First-principles data

crystal  symmetry  method  volume [Å³/atom]
Ga5P4As  Imm2  r²SCAN  20.7
AlRuMg  Pmmm  HSE06  18.2